First-principles data

Crystal  Symmetry  Functional  States at the Fermi level [per eV per atom]
Zn2AgRhBa4  P-6m2  r2SCAN+rVV10  0.68